Calculated properties

Within DFT (r2SCAN), an O atom (bonded to 3 In; 2.92 Å from the defect) at an O vacancy (charge +2; the missing O was bonded to 2 In, 1 Ga and 1 Zn; nearest metals Zn at 2.5 Å, In at 2.8 Å, Ga at 2.8 Å, In at 3.3 Å and In at 3.5 Å) in amorphous In-Ga-Zn oxide (In:Ga:Zn = 3:2:1) (remark: not checked against measurements; a learned potential made the glass; includes a lasting rearrangement of the glass; without the cell's charged background, about 0.2 eV higher per unit of positive charge; with the core hole its sign may differ) is found to have an initial-state ΔBE(O 1s) vs. the O mean in the defect-free film of -0.62 eV and an initial-state O 1s core-level binding energy shift relative to the same atom in the defect-free structure of -0.11 eV.
An O atom (bonded to 1 In and 2 Ga; 2.56 Å from the defect) at an O vacancy holding two H (charge 0; as two H on metals; the missing O was bonded to 1 In, 1 Ga and 2 Zn; nearest metals Ga at 1.8 Å, Zn at 2.0 Å, In at 2.2 Å, Zn at 2.3 Å and In at 3.6 Å) in a-InGaZnO<sub>4</sub> (cooling rate 270 K/ps) was studied in DFT (r2SCAN) (remark: not checked against measurements; a learned potential made the glass; with the core hole its sign may differ), where its initial-state ΔBE(O 1s) vs. the O mean in the defect-free film equals 0.53 eV and its initial-state O 1s core-level binding energy shift relative to the same atom in the defect-free structure equals -0.08 eV.
An O atom (bonded to 2 In and 2 Zn; 3.37 Å from the defect) at an O vacancy (charge 0; the missing O was bonded to 1 In and 3 Zn; nearest metals Zn at 1.5 Å, Zn at 1.7 Å, In at 1.9 Å, Zn at 2.5 Å and Zn at 3.6 Å) in amorphous In-Ga-Zn oxide (In:Ga:Zn = 1:1:4) was studied in DFT (r2SCAN) (remark: not checked against measurements; a learned potential made the glass; with the core hole its sign may differ), where its initial-state ΔBE(O 1s) vs. the O mean in the defect-free film equals 0.22 eV and its initial-state O 1s core-level binding energy shift relative to the same atom in the defect-free structure equals -0.03 eV.
Within DFT (r2SCAN), an O atom (bonded to 4 In; 2.83 Å from the defect) at an O vacancy holding one H (charge +1; as H on metal; the missing O was bonded to 4 In; nearest metals In at 2.1 Å, In at 2.3 Å, In at 2.3 Å, In at 2.5 Å and Ga at 3.5 Å) in amorphous In-Ga-Zn oxide (In:Ga:Zn = 3:1:2) (remark: not checked against measurements; a learned potential made the glass; without the cell's charged background, about 0.2 eV higher per unit of positive charge; with the core hole its sign may differ) is found to have an initial-state ΔBE(O 1s) vs. the O mean in the defect-free film of 0.13 eV and an initial-state O 1s core-level binding energy shift relative to the same atom in the defect-free structure of 0.30 eV.
Within DFT (r2SCAN), an O atom (bonded to 1 In, 1 Ga and 1 Zn; 3.95 Å from the defect) at interstitial H (charge -1; as H on metal; nearest metals Ga at 1.8 Å, In at 1.9 Å, Ga at 2.8 Å, In at 3.1 Å and In at 3.3 Å) in amorphous 2:2:1 indium-gallium-zinc oxide (remark: not checked against measurements; a learned potential made the glass; usually not the lowest form at this charge; without the cell's charged background, about 0.2 eV higher per unit of positive charge; with the core hole its sign may differ) is found to have an initial-state ΔBE(O 1s) vs. the O mean in the defect-free film of -0.58 eV and an initial-state O 1s core-level binding energy shift relative to the same atom in the defect-free structure of -0.04 eV.
Within DFT (r2SCAN), an O atom (bonded to 3 In and 1 Zn; 3.02 Å from the defect) at interstitial H (charge -1; as a hydroxyl; nearest metals In at 2.6 Å, In at 2.7 Å, In at 2.7 Å, In at 2.8 Å and In at 2.9 Å) in amorphous 10:1:1 indium-gallium-zinc oxide (remark: not checked against measurements; a learned potential made the glass; it may ionize in a larger cell; metals trap two of the electrons, and in HSE06 such forms are almost never as stable as charge +1; without the cell's charged background, about 0.2 eV higher per unit of positive charge; with the core hole its sign may differ) is found to have an initial-state ΔBE(O 1s) vs. the O mean in the defect-free film of 0.56 eV and an initial-state O 1s core-level binding energy shift relative to the same atom in the defect-free structure of 0.07 eV.
An O atom (bonded to 3 Ga; 3.29 Å from the defect) at an O vacancy holding one H (charge -1; as H on metal; the missing O was bonded to 2 Ga and 1 Zn; nearest metals Ga at 1.2 Å, Ga at 1.8 Å, Zn at 2.5 Å, Ga at 3.3 Å and Ga at 3.3 Å) in amorphous gallium-zinc oxide (5:1 Ga:Zn) was studied in DFT (r2SCAN) (remark: not checked against measurements; a learned potential made the glass; metals trap two of the electrons, and in HSE06 such forms are almost never as stable as charge +1; without the cell's charged background, about 0.2 eV higher per unit of positive charge; with the core hole its sign may differ), where its initial-state ΔBE(O 1s) vs. the O mean in the defect-free film equals -0.15 eV and its initial-state O 1s core-level binding energy shift relative to the same atom in the defect-free structure equals -0.35 eV.
An O atom (bonded to 2 In and 2 Ga; to 1 In and 2 Ga without the defect; 2.66 Å from the defect) at an O vacancy holding two H (charge 0; as two H on metals; the missing O was bonded to 1 In and 2 Ga; nearest metals Ga at 1.9 Å, Ga at 2.0 Å, In at 2.3 Å, In at 3.2 Å and Ga at 3.2 Å) in amorphous In-Ga oxide (In:Ga = 3:1) was studied in DFT (r2SCAN) (remark: not checked against measurements; a learned potential made the glass; with the core hole its sign may differ), where its initial-state ΔBE(O 1s) vs. the O mean in the defect-free film equals 0.45 eV and its initial-state O 1s core-level binding energy shift relative to the same atom in the defect-free structure equals 0.03 eV.